r2SCAN+rVV10 predicts that a C atom (in a molecule with no bond to the surface; bonded to 2 H, C and Si) of intact adsorbed Si(nPr)Cl3 on amorphous SiO2 surface at a coverage of 4.1 OH per nm² (adsorbed at a surface density of 0.69 × 10¹⁴ per cm²) (remark: one small patch, and a learned potential made the glass; the surface is metastable, as it has a lower form) has a d(C–H) of 1.10 angstrom, a C-C bond distance of 1.53 angstrom, a d(C–Si) of 1.84 angstrom and a height above the topmost non-hydrogen atom of the adsorbate-free surface of -0.8 angstrom.
r2SCAN+rVV10 predicts that a C atom (in CH3In; bonded to 3 H and In) of reacted InMe3 (split into CH3In (on Si) and 2 × CH3 (on Si)) on H/Si(100)-(2×1) (1 ML, one H per dimer atom) (adsorbed at a surface density of 0.85 × 10¹⁴ per cm²) (remark: other products may be lower) has a d(C–H) of 1.09 angstrom, a d(C–In) of 2.16 angstrom and a height above the topmost non-hydrogen atom of the adsorbate-free surface of 2.3 angstrom.